LuB3O6 in Ibam, #72 by r2SCAN, of the electrons alone, at long wavelengths -> birefringence 0.036, refractive index 1.761